First-principles data

optB88-vdW predicts that Zn$_{7}$Se$_{4}$S$_{2}$Te [Cm, No. 8] (remark: doubtful: it includes the strain energy of another functional's geometry) has an energy relative to the composition-weighted average of Zn$_{7}$Se$_{6}$Te and Zn$_{7}$S$_{6}$Te in their Imm2 forms of 3.590 meV/atom.